[HSE06, on the structure from r2SCAN, of the electrons alone, at long wavelengths] Na2Si2O5 [P21]: HSE06 refractive index = 1.500, HSE06-calculated refractive-index anisotropy Δn = 0.014; vs experiment: Na2Si2O5 (orthorhombic, Pbcn): refractive index = 1.5 (at 589 nm, lower of two listed indices)
[harmonic phonons (r2SCAN+U, with PBEsol+U's Born charges)] Ni(BrO3)2 [P21]: r2SCAN+U frequency of the lowest zone-center optical mode (imaginary reported as negative) = 47 cm-1, r2SCAN+U maximum zone-center phonon frequency without the nonanalytic correction = 844 cm-1, lowest phonon frequency at cell-doubling wave vectors (r2SCAN+U, negative if imaginary) = 36 cm-1, imaginary soft-mode frequency from r2SCAN with a Hubbard U correction (most negative value, 0 if none) = 0 cm-1, maximum phonon frequency ω_max calculated with r²SCAN+U = 855 cm-1, average phonon frequency (r2SCAN+U) = 356 cm-1
[a photodiode's simulation (drift-diffusion from r2SCAN and HSE06, with an input set by hand)] In5La3O12 [#230], wavelength: 213, thickness: 1200, diameter: 40, bias: 3, gap: HSE06, bands: semilocal, shift: 0.72 (remark: with an input set by hand): photodiode cut-off frequency = 12.11 GHz, photodiode quantum efficiency (QE) at 213 nm = 100 %, product of 3 dB bandwidth and QE = 12.11 GHz, J_sat = 1995.8 A/cm²
[DFT (r2SCAN)] ZnBe2O3 [Imm2]: D_calc = 4.43 g/cm^3, cohesion energy = 5.40 eV per atom
[DFT (PBEsol)] LiK7Te [#187]: smallest principal value of the phonon-limited resistivity tensor at 300 K = 8.68 μΩ·cm, ratio of the largest to the smallest principal resistivity = 8.98, Ziman resistivity ρe-ph at T = 77 K = 2.82 μΩ·cm, relative temperature coefficient of the electron-phonon resistivity, d(ln ρ)/dT, at 300 K = 0.340 % per K, Drude scattering time τ at 300 K = 39.2 fs, unscreened plasma energy ħω_p calculated with the PBEsol functional = 3.18 eV
[DFT (r2SCAN)] ScY5La6O18 [#14]: D_calc = 5.96 g/cm^3, E_hull (compound itself excluded from the hull) = 21 meV per atom, cohesion energy = 7.08 eV per atom
[strained cells' stresses (r2SCAN+rVV10)] SnPbCuRh2Zr2Li [#160], temperature: 600, bands: hse06, carriers: holes, doping: 19: longitudinal modulus used as AMSET input = 200 GPa
[LDA against the same mixture relaxed again] SrBa2C6F5 [#187], compare: mixture: formation energy with respect to competing phases (LDA) = 30 meV per atom
[DFT (r2SCAN)] Mn2Ge [#194]: maximum atomic magnetic moment μ_max = 3.69 Bohr magnetons, magnetisation μ0M = 0.00 T, absolute spin polarisation at the Fermi level = 0.00 %, ferromagnetic stabilization energy relative to the lowest competing magnetic order = -58 meV per magnetic atom
[DFT (r2SCAN)] trinickel boride [#62]: net spin moment = 0.00 μB/atom
[DFT (r2SCAN)] Be2PCl [#122], (101) face: surface energy σ = 0.43 J m⁻²
[r2SCAN+U] CuMoO4 [C2/c]: formation energy = -1.52 eV per atom; vs experiment: CuMoO4 (P-1): formation enthalpy = -225 kcal/mol, or -1.63 eV/atom (298 K)